Computed values

Task: estimate the LAK on r2SCAN geometries result for an O atom (bonded to 2 In and 1 Zn; 3.95 Å from the defect) at an O vacancy holding one H (charge +1; as H on metal; the missing O was bonded to 2 In and 1 Zn; nearest metals In at 2.1 Å, In at 2.1 Å, Zn at 2.7 Å, Zn at 3.6 Å and Zn at 3.6 Å) in low-density non-crystalline InGaZnO₄ (mass density 5.53 g/cm³) (remark: such values missed their lab check; a learned potential made the glass).
Answer: quadrupole coupling C_Q of ¹⁷O 4.69 MHz

Q: What does r²SCAN give for an O atom (bonded to 3 In and 1 Zn; 3.52 Å from the defect) at an O vacancy (charge 0; the missing O was bonded to 1 In, 1 Ga and 1 Zn; nearest metals Zn at 1.7 Å, In at 1.8 Å, Ga at 2.4 Å, Zn at 2.9 Å and In at 3.2 Å) in amorphous indium gallium zinc oxide with an atomic ratio of In:Ga:Zn = 2:1:2 (remark: such values missed their lab check; a learned potential made the glass)?
A: The quadrupole coupling C_Q of ¹⁷O is -2.02 MHz and the field-gradient asymmetry η is 0.48.